| Crystal | Space group | System | Method | Cleavage stress σ at an opening of 0.25 Å (unrelaxed) [GPa] | Cleavage stress σ at an opening of 0.45 Å (unrelaxed) [GPa] | Cleavage stress σ at an opening of 0.5 Å (unrelaxed) [GPa] | Cleavage stress σ at an opening of 0.65 Å (unrelaxed) [GPa] | Cleavage stress σ at an opening of 0.9 Å (unrelaxed) [GPa] | Cleavage stress σ at an opening of 1.4 Å (unrelaxed) [GPa] |
|---|---|---|---|---|---|---|---|---|---|
| Ag | #225 | cleavage fracture on a (111) plane decorated with Ge_Ag substitutional defects, Ge coverage 3.42 atoms nm⁻² or 1 per 4 primitive 1×1 cells, no net cell charge, cleavage through a 2.37 Å interlayer gap | r²SCAN | 9.09 | 10.9 | 11.0 | 10.6 | 9.24 | 5.89 |